First-principles data

Task: estimate the r2SCAN ΔSCF result for a Ga atom (with a share of the trapped electrons; neighbours O at 1.85, 1.86 and 1.86 Å; nearest metal Ga at 2.41 Å; 3.45 Å from the defect) at interstitial H (charge -1; as a hydroxyl; nearest metals Ga at 2.3 Å, Zn at 2.5 Å, Ga at 2.7 Å, Zn at 2.8 Å and Ga at 2.9 Å) in amorphous Ga-Zn-O with Ga:Zn = 2:1 (remark: not checked against measurements; a learned potential made the glass; metals trap two of the electrons; without the cell's charged background, about 0.2 eV higher per unit of positive charge).
Answer: Ga 2p XPS binding energy shift vs. the mean over Ga atoms in the defect-free film -0.83 eV

Task: estimate the r2SCAN ΔSCF result for a pair made of a phosphorus atom occupying a silicon lattice site and a gallium atom occupying a silicon lattice site (PSi–GaSi) in 4H-silicon carbide (4H polytype, charge 0, on the Si site with 4 C at 1.89 to 1.90 Å and the Si site with 4 C at 1.88 to 1.89 Å, atom: Ga with 4 C at 1.99 to 2.03 Å, part of the defect) (remark: such values missed their lab check, which had only other elements).
Answer: Ga 2p core-level binding energy shift relative to substitutional Ga on the Si site in charge state -1 0.47 eV, initial-state contribution to the Ga 2p core-level shift relative to substitutional Ga on the Si site in charge state -1 0.47 eV and final-state relaxation contribution to the Ga 2p BE shift (reference: Ga on the Si sublattice at charge -1) 0.00 eV

Q: What does HSE06 ΔSCF on r2SCAN geometries give for Hf on Ga's site next to interstitial O in beta-Ga2O3 (C2/m) (charge -1, on the Ga site with 6 O at 1.94 to 2.07 Å, atom: Ga with 5 O at 1.89 to 1.91 Å, 1.9 Å from the defect) (remark: such values missed their lab check, which had only other elements)?
A: The gallium 2p core-electron binding energy minus its value at the same site in the defect-free lattice is -0.98 eV and the Ga 2p core-level shift with respect to the site-averaged pristine bulk value is -0.93 eV.

Q: What does HSE06 ΔSCF give for a Ga atom (bonded to 4 O at 1.82 to 1.90 Å; 3.4 Å from the defect's centre; 1.2 Å into the amorphous InGaZnO4 from the interface) at an O vacancy with added H (charge +3; 0.4 Å into the amorphous InGaZnO4 from the interface) in a stack of a-Al2O3 on a-InGaZnO4 (remark: atoms' shifts narrowly missed their lab check; one small model of the interface; includes a wider rearrangement of the stack; an unsure alignment; atoms move off their sites; the passivant doesn't stay bonded at the defect)?
A: The ΔE_B(Ga 2p) referenced to the average line position inside the a-InGaZnO4 layer without the defect is 1.06 eV.

Q: What does HSE06 ΔSCF give for a Ga atom (bonded to 3 N at 1.86 to 1.87 Å; 2.4 Å from the defect's centre; 3.4 Å into the GaN from the interface at the Ga face (0001) of GaN) at an N vacancy (charge +3; 4.2 Å into the GaN from the interface at the Ga face (0001) of GaN) in a stack of pseudomorphic Al0.25Ga0.75N on GaN(0001) (remark: atoms' shifts narrowly missed their lab check; one small model of the interface; the alloy is an ordered stand-in)?
A: The ΔBE (Ga 2p, same atom, with defect minus without) is 1.95 eV.

Task: estimate the HSE06 ΔSCF on r2SCAN geometries result for a metal with a share of the trapped electrons at an O vacancy holding one H (charge -1; with two electrons trapped on metals) in amorphous phase of In-Ga-Zn-O with 1:3:2 cation stoichiometry (remark: not checked against measurements; a learned potential made the glass; without the cell's charged background, about 0.2 eV higher per unit of positive charge; some sites may ionize in a larger cell; some sites aren't minima in HSE06; some sites include a lasting rearrangement of the glass; most sites are probably less stable than at charge +1).
Answer: mean Ga 2p core-level binding-energy shift over 22 Ga sites (relative to the Ga mean in the defect-free film) -0.56 eV, minimum Ga 2p core-level binding-energy shift over 22 Ga sites (relative to the Ga mean in the defect-free film) -1.42 eV and highest gallium 2p binding-energy shift among the 22 sites occupied by gallium, with that element's mean in the defect-free film taken as zero 0.08 eV

Q: What does r2SCAN ΔSCF give for a Ga atom (neighbours O at 1.86, 1.87 and 1.90 Å; H at 1.57 Å; nearest metal Zn at 2.99 Å; 1.57 Å from the defect) at an O vacancy holding two H (charge +2; as one H on metal and a hydroxyl; the missing O was bonded to 2 Ga and 1 Zn; nearest metals Ga at 1.6 Å, Zn at 2.7 Å, Ga at 2.8 Å, Ga at 2.8 Å and Ga at 3.1 Å) in amorphous phase of In-Ga-Zn-O with 1:2:1 cation stoichiometry (remark: not checked against measurements; a learned potential made the glass; without the cell's charged background, about 0.2 eV higher per unit of positive charge)?
A: The Ga 2p XPS binding energy shift vs. the mean over Ga atoms in the defect-free film is 0.18 eV.

Q: What does r2SCAN ΔSCF give for a Ga atom (neighbours O at 1.81, 1.82, 1.86 and 1.89 Å; nearest metal Zn at 2.92 Å; 2.44 Å from the defect) at interstitial H (charge +1; as a hydroxyl; nearest metals Ga at 2.4 Å, In at 2.7 Å, Ga at 3.0 Å, Zn at 3.1 Å and Ga at 3.4 Å) in amorphous phase of In-Ga-Zn-O with 1:4:1 cation stoichiometry (remark: not checked against measurements; a learned potential made the glass; without the cell's charged background, about 0.2 eV higher per unit of positive charge)?
A: The Ga 2p XPS binding energy shift vs. the mean over Ga atoms in the defect-free film is 0.09 eV.

Task: estimate the PBEsol ΔSCF on HSE06 geometries result for a Ga atom (bonded to 5 O at 1.87 to 2.04 Å; bonded to the added O; 3.0 Å into the amorphous InGaZnO4 from the interface) at interstitial O (charge -2; 1.8 Å into the amorphous InGaZnO4 from the interface) in a stack of a-SiO2 on a-InGaZnO4 (remark: atoms' shifts narrowly missed their lab check; one small model of the interface; includes a wider rearrangement of the stack).
Answer: ΔBE (Ga 2p, same atom, with defect minus without) -0.88 eV, initial-state part of the defect-induced Ga 2p BE shift (same atom, with vs. without the defect) -0.96 eV and final-state component of the Ga 2p CLS vs. the same atom in the defect-free cell 0.08 eV

Task: estimate the HSE06 ΔSCF result for a Ga atom (bonded to 1 O at 1.83 Å and 2 As at 2.40 to 2.49 Å; 0.0 Å from the defect's centre; 0.8 Å into the In0.5Ga0.5As from the interface) at a Ga dangling bond (backed by two As and one O) (charge +1; 0.8 Å into the In0.5Ga0.5As from the interface) in a stack of Al2O3 on cation-terminated In0.5Ga0.5As(001) (remark: atoms' shifts narrowly missed their lab check; one small model of the interface; the alloy is an ordered stand-in).
Answer: ΔBE(Ga 2p) vs. the interior average of defect-free In0.5Ga0.5As 1.23 eV

Q: What does r2SCAN ΔSCF give for a Ga atom (with a share of the trapped electrons; neighbours O at 1.85, 1.88 and 1.90 Å; nearest metal Ga at 2.45 Å; 1.61 Å from the defect) at an O vacancy (charge 0; the missing O was bonded to 2 Ga and 1 Zn; nearest metals Ga at 1.6 Å, Ga at 1.6 Å, Zn at 2.3 Å, Ga at 2.9 Å and Ga at 3.2 Å) in amorphous Ga-Zn-O with Ga:Zn = 5:1 (remark: not checked against measurements; a learned potential made the glass)?
A: The Ga 2p XPS binding energy shift vs. the mean over Ga atoms in the defect-free film is -0.54 eV.

Task: estimate the PBEsol ΔSCF on r2SCAN geometries result for a pair made of a hafnium atom occupying an aluminum lattice site and a gallium atom occupying an aluminum lattice site (HfAl–GaAl) in aluminum nitride (charge +1, atom: Ga with 4 N at 1.93 to 1.97 Å, part of the defect) (remark: such values missed their lab check, which had only other elements).
Answer: Ga 2p core-level binding energy shift relative to substitutional Ga on the Al site in charge state 0 0.55 eV

Q: What does r2SCAN ΔSCF give for a Ga atom (neighbours O at 1.85, 1.87, 1.88 and 2.24 Å; H at 1.71 Å; nearest metal In at 3.02 Å; 1.71 Å from the defect) at an O vacancy holding two H (charge 0; as two H on metals; the missing O was bonded to 1 In and 2 Ga; nearest metals Ga at 2.1 Å, In at 2.1 Å, Ga at 2.4 Å, Ga at 3.2 Å and In at 3.7 Å) in amorphous In-Ga-Zn oxide (In:Ga:Zn = 3:2:1) (remark: not checked against measurements; a learned potential made the glass)?
A: The Ga 2p XPS binding energy shift vs. the mean over Ga atoms in the defect-free film is -0.02 eV.

Task: estimate the r2SCAN ΔSCF on HSE06 geometries result for a Ga atom (bonded to 3 N at 1.95 to 1.99 Å and 1 Ga at 2.84 Å; 1.9 Å from the defect's centre; 6.0 Å into the GaN from the interface at the Ga face (0001) of GaN) at an N vacancy (charge 0; spin moment 1 μB; 6.0 Å into the GaN from the interface at the N face (000-1) of GaN) in a stack of GaN capped with Si3N4 on its polar surfaces (remark: atoms' shifts narrowly missed their lab check; one small model of the interface; the mean of any spin-split line).
Answer: ΔBE(Ga 2p) vs. the interior average of defect-free GaN -0.28 eV

Task: estimate the HSE06 ΔSCF on r2SCAN geometries result for a Ga atom (with a share of the trapped electrons; neighbours O at 1.88, 1.88 and 1.96 Å; nearest metal Zn at 2.37 Å; 1.71 Å from the defect) at an O vacancy (charge 0; the missing O was bonded to 1 Ga and 3 Zn; nearest metals Zn at 1.4 Å, Ga at 1.7 Å, Zn at 2.5 Å, Zn at 2.7 Å and Zn at 2.8 Å) in amorphous Ga-Zn-O with Ga:Zn = 1:2 (remark: not checked against measurements; a learned potential made the glass).
Answer: Ga 2p XPS binding energy shift vs. the mean over Ga atoms in the defect-free film -0.62 eV

Task: estimate the LAK ΔSCF on r2SCAN geometries result for a Ga atom (with a share of the trapped electrons; neighbours O at 1.88, 1.97 and 1.99 Å; nearest metal Ga at 2.63 Å; 1.53 Å from the defect) at an O vacancy (charge 0; the missing O was bonded to 3 Ga; nearest metals Ga at 1.5 Å, Ga at 1.7 Å, Ga at 1.9 Å, Ga at 3.6 Å and Ga at 3.6 Å) in amorphous In-Ga-O with In:Ga = 1:5 (remark: not checked against measurements; a learned potential made the glass).
Answer: Ga 2p XPS binding energy shift vs. the mean over Ga atoms in the defect-free film -0.35 eV

Task: estimate the r2SCAN ΔSCF result for a Ga atom (neighbours O at 1.83, 1.93, 1.95, 1.95 and 2.12 Å; nearest metal Zn at 3.12 Å) in amorphous Ga-Zn oxide (Ga:Zn = 1:1) (defect-free, quenched sample 3) (remark: not checked against measurements; a learned potential made the glass).
Answer: Ga 2p XPS binding energy shift vs. the mean over Ga atoms in the defect-free film -0.14 eV

Q: What does HSE06 ΔSCF on r2SCAN geometries give for a Ga atom (with a share of the trapped electrons; neighbours O at 1.92, 1.94 and 2.05 Å; nearest metal In at 2.87 Å; 2.45 Å from the defect) at interstitial H (charge -1; as a hydroxyl; nearest metals Ga at 2.4 Å, Ga at 2.5 Å, In at 2.6 Å, In at 2.7 Å and Zn at 3.2 Å) in amorphous phase of In-Ga-Zn-O with 3:1:2 cation stoichiometry (remark: not checked against measurements; a learned potential made the glass; it may ionize in a larger cell; metals trap two of the electrons, and in HSE06 such forms are almost never as stable as charge +1; without the cell's charged background, about 0.2 eV higher per unit of positive charge)?
A: The Ga 2p XPS binding energy shift vs. the mean over Ga atoms in the defect-free film is -0.67 eV.

Task: estimate the r2SCAN ΔSCF result for a Ga atom (with a share of the trapped electrons; neighbours O at 1.87, 1.88 and 1.89 Å; nearest metal In at 2.76 Å; 1.61 Å from the defect) at an O vacancy with one H 2.5 Å away (charge -1; as H on metal; the missing O was bonded to 2 In and 1 Ga; the metals nearest to the vacant site are In at 1.4 Å, Ga at 1.6 Å, In at 2.2 Å, In at 3.2 Å and In at 3.5 Å) in amorphous In-Ga-Zn oxide (In:Ga:Zn = 10:1:1) (remark: not checked against measurements; a learned potential made the glass; metals trap two of the electrons, and in HSE06 such forms are almost never as stable as charge +1; without the cell's charged background, about 0.2 eV higher per unit of positive charge).
Answer: Ga 2p XPS binding energy shift vs. the mean over Ga atoms in the defect-free film 0.05 eV

Q: What does r2SCAN ΔSCF give for the titanium interstitial (Ti_i) in gallium nitride (charge +4, atom: Ga with 4 N at 1.83 to 2.25 Å, 1 Ti at 2.58 Å and 1 Ga at 2.64 Å, 2.6 Å from the defect) (remark: such values missed their lab check, which had only other elements)?
A: The Ga 2p core-level binding energy shift from the defect-free crystal is 2.35 eV, the initial-state component of the gallium 2p XPS chemical shift, referenced to the defect-free host is 2.51 eV and the screening contribution to the Ga 2p binding-energy shift with respect to the pristine crystal is -0.16 eV.

Task: estimate the HSE06 ΔSCF on r2SCAN geometries result for a Ga atom (neighbours O at 1.83, 1.83 and 1.86 Å; H at 1.56 Å; nearest metal Ga at 3.13 Å; 1.56 Å from the defect) at an O vacancy holding one H (charge +1; as H on metal; the missing O was bonded to 2 In and 2 Ga; nearest metals Ga at 1.6 Å, In at 2.2 Å, In at 2.3 Å, Ga at 2.6 Å and Ga at 3.6 Å) in amorphous In-Ga-O with In:Ga = 1:1 (remark: not checked against measurements; a learned potential made the glass; without the cell's charged background, about 0.2 eV higher per unit of positive charge).
Answer: Ga 2p XPS binding energy shift vs. the mean over Ga atoms in the defect-free film 0.04 eV

Task: estimate the LAK ΔSCF on r2SCAN geometries result for a metal with a share of the trapped electrons at an O vacancy (charge 0) in amorphous In-Ga-Zn oxide (In:Ga:Zn = 2:1:2) (remark: not checked against measurements; a learned potential made the glass; some sites may ionize in a larger cell; some sites include a lasting rearrangement of the glass).
Answer: mean Ga 2p core-level binding-energy shift over 16 Ga sites (relative to the Ga mean in the defect-free film) -0.32 eV, minimum Ga 2p core-level binding-energy shift over 16 Ga sites (relative to the Ga mean in the defect-free film) -0.96 eV, highest gallium 2p binding-energy shift among the 16 sites occupied by gallium, with that element's mean in the defect-free film taken as zero 0.13 eV, intersite spread in the chemical shift of the Ga 2p photoelectron binding energy (1σ, restricted to the 16 sites where that atom is Ga) 0.29 eV and Ga 2p core-level shift (CLS) averaged over the 13 sites with 3 O as bonded neighbours and referenced to the mean Ga binding energy in the defect-free film -0.36 eV

Q: What does HSE06 ΔSCF give for a Ga atom (bonded to 4 O at 1.80 to 1.91 Å; 2.5 Å from the defect's centre; 0.5 Å into the amorphous In3GaZn2O8 from the interface) at an O vacancy with added F (charge +1; 1.8 Å into the amorphous Al2O3 from the interface) in a stack of a-Al2O3 on a-In3GaZn2O8 (remark: atoms' shifts narrowly missed their lab check; one small model of the interface; includes a wider rearrangement of the stack)?
A: The ΔBE (Ga 2p, same atom, with defect minus without) is 0.34 eV.

Q: What does HSE06 ΔSCF on r2SCAN geometries give for a Ga atom (with a share of the trapped electrons; neighbours O at 1.86, 1.93 and 2.01 Å; nearest metal Ga at 2.59 Å; 2.78 Å from the defect) at interstitial H (charge -1; as a hydroxyl; nearest metals Ga at 2.5 Å, In at 2.7 Å, Ga at 2.8 Å, Ga at 3.0 Å and In at 3.1 Å) in amorphous In-Ga-O with In:Ga = 1:2 (remark: not checked against measurements; a learned potential made the glass; metals trap two of the electrons, and in HSE06 such forms are almost never as stable as charge +1; without the cell's charged background, about 0.2 eV higher per unit of positive charge)?
A: The Ga 2p XPS binding energy shift vs. the mean over Ga atoms in the defect-free film is -0.83 eV.